DFT results

compound, symmetry, theory, remark, result
Li4ZnSi, P6/mmm, DFT-r2SCAN, -, bulk modulus 41 GPa
(110) In31NbTe16Se32 surface, Cm, r2SCAN+rVV10, -, surface energy 0.42 J/m²
CaFeO2, P-421m, r2SCAN+U+rVV10, -, net magnetic moment 0.00 μB per atom
(230) Mg2InSbN4 surface, Pmn21, DFT-r2SCAN, -, surface energy 1.43 J/m²
Pb3TiO5, P21, r2SCANh, -, calculated least direct gap 3.86 eV; calculated band gap with spin-orbit coupling 3.44 eV; density 7.68 g/cm³; energy above competing phases 33 meV/atom
AgMgInSe3, P-4, r2SCAN+rVV10, -, calculated band gap 1.06 eV
AgAlTeSe, Cc, r2SCAN+rVV10, -, density 5.22 g/cm³; energy above competing phases 25 meV/atom; cohesive energy 3.57 eV/atom
HfSeS, P3m1, optB86b-vdW, -, density 6.82 g/cm³; energy above competing phases 1 meV/atom
La2GdO3, P-3m1, DFT-HSE06, the magnetic order is undecided, largest atomic moment 6.93 μB; magnetisation 0.00 T; lead of parallel spins over the best other order -5 meV per magnetic atom
MgZn2Te3, Cc, r2SCAN with spin-orbit coupling, -, spin splitting at the valence edge in r2SCAN 0.000 meV; linear coefficient of the valence edge's spin splitting in r2SCAN 0.01 eV Å; share of Rashba's pattern in the valence edge's spins in r2SCAN 0.00 %; spin splitting at the conduction edge in r2SCAN 0.000 meV; linear coefficient of the conduction edge's spin splitting in r2SCAN 0.03 eV Å
CaAl2Si2-type BaMg2As2, -, DD-r2SCANH with spin-orbit coupling, -, excess of the least direct gap over the band gap by DD-r2SCANH 0.55 eV
CsGeIO6, P312, DFT-HSE06, -, net magnetic moment 0.00 μB per atom